| Formula | System | Method | q_Bader(ads) [e] | Adsorption-induced work function change [eV] | ω_max of the adsorbate (harmonic) [1/cm] |
|---|---|---|---|---|---|
| (CH3)2NNH2 on CH2CHCH2-precovered Mo(110) (2.7 CH2CHCH2/nm²) | surface cell area 1.12 nm² | rev-vdW-DF2 | -0.01 | -0.66 | 3293 |